Calculated properties

RPBE//r2SCAN+rVV10 gives the etch step (*O)2SiF2 + HF(g) + NH3(g) → (*O)SiF3 + *OH + NH3(g) (HF breaking the Si-O back bond, with NH3 as the proton's relay; once the site has reacted with 1 HF) on α-cristobalite SiO2(101) with a surface fluorine density of 4.9 nm⁻² (cell area 1.63 nm²) (remark: not checked against measurements) a pre-reaction coadsorption energy of the two molecules (negative values indicate binding) of -0.52 eV, an overall reaction energy (isolated reactants to isolated products) of 0.02 eV, an energy of the separated products relative to the separated reactants for the best site found of -0.30 eV, an energy of reaction from infinitely separated reactants to surface-bound products prior to desorption of -0.49 eV and an E_des of the gaseous product of 0.51 eV. HSE06-D3(BJ)//r2SCAN+rVV10 with a CCSD(T) cluster correction gives the etch step (*N)2(*NH)SiH + HF(g) + NH3(g) → (*N)2SiHF···*NH2 + NH3(g) (HF adding across the Si-N back bond (to *NH), with NH3 as the proton's relay) on Si-H/NH-terminated β-Si3N4(0001) at 6.0 and 6.0 nm⁻² respectively (cell area 1.50 nm²) (remark: not checked against measurements) a pre-reaction coadsorption energy of the two molecules (negative values indicate binding) of -0.99 eV, an overall reaction energy (isolated reactants to isolated products) of 0.12 eV, an energy of reaction from infinitely separated reactants to surface-bound products prior to desorption of -0.05 eV and an E_des of the gaseous product of 0.17 eV.